Simulation summary

Calculations on NaCdCl3 (R-3) (no spin) with r2SCAN+rVV10 yield a ΔH_f of -1.71 eV atom⁻¹.

Calculations on tetragonal Au4La3Si4 (P-4m2, #115) with r2SCAN yield a ΔH_f of -0.84 eV atom⁻¹.

With PBE, we obtain for orthorhombic Ir2Ti (Pnma, #62) a ΔH_f of -0.72 eV atom⁻¹.

With r2SCAN, we obtain for monoclinic Ni4MgNa3O8 (P2/m, #10) a ΔH_f of -1.55 eV atom⁻¹.

Calculations on monoclinic TaTiSc2N5 (Cm, #8) with PBEsol yield a ΔH_f of -1.64 eV atom⁻¹.

With r2SCAN, we obtain for orthorhombic PtMg2CaSr4 (Fmmm, #69) (treated as non-magnetic) a ΔH_f of -0.26 eV atom⁻¹.

With r2SCAN+rVV10, we obtain for orthorhombic Sn3PbO8 (Cmmm, #65) a ΔH_f of -1.71 eV atom⁻¹.

Calculations on rhombohedral Zn(NO3)2 (zinc(II) nitrate) (R-3, #148) with r2SCAN+rVV10 yield a ΔH_f of -0.63 eV atom⁻¹. Experimentally, Zn(NO3)2 (Pa-3) has a formation enthalpy of -483.7 kJ/mol (298 K).

Calculations on orthorhombic MnNaSb (Pnma, #62) with r2SCAN+rVV10 yield a ΔH_f of -0.45 eV atom⁻¹.

Calculations on rhombohedral Mn3CoTlO8 (R-3m, #166) with r2SCAN+rVV10 yield a ΔH_f of -1.78 eV atom⁻¹.

Calculations on tetragonal Rh2NpAs2 (I4/mmm, #139) with PBE yield a ΔH_f of -0.55 eV atom⁻¹.

With r2SCAN+rVV10, we obtain for trigonal TaNSe (P3m1, #156) a ΔH_f of -0.98 eV atom⁻¹.